Br3 Eu3 Sb1 [Pm-3m, #221] by r2SCAN => energy of formation -1.95 eV/atom
cubic perovskite AgMgF3 by r2SCAN => energy of formation -2.76 eV/atom
C3 N2 S6 [P1, #1] by r²SCAN+D4 => energy of formation 0.37 eV/atom
Cr2 Si2 Tb1 [I4/mmm, #139], no spin by PBE => energy of formation -0.41 eV/atom